Crystal; Case; Theory; Remark; Elastic tensor component C44 [GPa]; Elastic tensor component C55 [GPa]; Elastic tensor component C66 [GPa]
Nd-doped polar orthorhombic ZrO2 (Pca2₁) with Nd on 6.25% of cation sites and charge-compensating vacancies on 1.56% of O sites; cell and ions relaxed to zero stress, single Zr30Nd2O63 SQS cell, single-domain state, 1 along the long axis, 3 along P measured from the fluorite phase; DFT (r2SCAN); not checked against measurements; 80; 70; 103